Within GGA-PBEsol, Hf2Si6C7Ge [P3m1] is found to have a mean density of states in a window of roughly ±0.4 eV centred on E_F of 0.105 states/eV per atom. Te2SeO9 [P-3m1] (P = 12 GPa) was studied in GGA-PBE, where its atomic volume equals 13 Å^3/atom. InAl2As2Sb [Imm2] was studied in HSE06@PBE, where its calculated direct band gap equals 1.314 eV. Within vdW-DF-cx, Hf5MoC4 [P-3m1] (P = 2 GPa) is found to have a mean density of states in a window of roughly ±0.2 eV centred on E_F of 0.372 states/eV per atom.